First-principles data

Formula & Symmetry & Case & Method & Valence band maximum below the vacuum level [eV] \\
\hline
(100)-oriented beta-NaFeO2-type magnesium silicon nitride surface & - & film 10.6 angstroms in thickness & PBE & 4.76 \\
(11-20)-oriented ordered Cd₀.₈Hg₀.₂Te surface & R3m, No. 160 & film 9.2 angstroms in thickness & PW91 & 5.15 \\